Simulation summary

According to r2SCAN+rVV10, rearranged OH-terminated amorphous SiO2 with 1.4 OH/nm² replaced by F (1.45 nm² cell) (remark: one patch of a glass that a learned potential made) has a N_broken (back bonds, per cell) of 0.0. According to r2SCAN+rVV10, the Al(100) surface carrying 9.4 adsorbed hydrogen atoms per nm², with no termination before adsorption (1.27 nm² cell) has a N_broken (back bonds, per cell) of 0.0.